DFT results

- CdSc2Se4 (space group Fd-3m), neutral missing Se atom, selenium-rich environment: r2SCAN+rVV10 formation energy 3.1 eV
- Ti3VO6 (space group R3): r2SCAN shear modulus 86 GPa, Young's modulus 228 GPa
- UHf3C4 (space group Cmmm): r2SCAN magnetic moment 0.0 μB/atom
- Cd4BeS5 (space group I-4), (210) surface: r2SCAN ionization potential 6.3 eV
- ScTiCo2Si2 (space group Pmn21): r2SCAN magnetic moment 0.0 μB/atom
- SrPb2SbAs (space group R3m): HSE06 computed least direct gap 0.58 eV
- Cu2SiO3 (space group Cmc21): B3LYP magnetic moment 0.0 μB/atom
- ZnSb2O4 (space group Pbcm): r2SCAN+rVV10 formation energy -1.5 eV/atom